Simulation summary

Task: estimate the HSE06 result for Al on Si's site near the interface of SiO2 on the polar faces of 4H-SiC (1.3 Å into the amorphous SiO2 from interface 2, the C face, (000-1), of 4H-SiC against SiO2, at a site bonded to 1 C + 3 O) (remark: one site in one model).
Answer: net spin magnetic moment in charge state +1 0.00 μB, shortest bond length of the Al atom, to O, charge state +1 1.634 Å and IAO atomic charge of Al for the defect in charge state +1 1.48 e

Task: estimate the HSE06 result for a Si vacancy near the interface of HfO2/SiO2 on Si(110) (0.8 Å into the Si from interface 1, the upper (110) face of Si against SiO2, at a site bonded to 1 O + 3 Si) (remark: one site in one model).
Answer: net spin magnetic moment in charge state 0 0.00 μB and shortest O-Si internuclear distance across the vacancy with the defect in charge state 0 1.67 Å